Simulation summary

alpha-quartz SiO2 (P3221), P on Si's site next to interstitial H, net spin 0 μB at charge +2 and 1 μB at charge +1
functional: DFT-r2SCAN
remark: a lower electronic state was found; it has rearranged away from the named sites; one charge is never the lowest (negative U); the pair isn't bound at some charges; one vibration describes it poorly; such values missed their lab check
dimensionless Huang–Rhys coupling constant S for the defect relaxing in charge state +2 from its charge +1 geometry: 62
effective phonon energy ħΩ in charge state +2, along the +2/+1 configuration coordinate: 64 meV
effective phonon energy ħΩ in charge state +1, along the +2/+1 configuration coordinate: 39 meV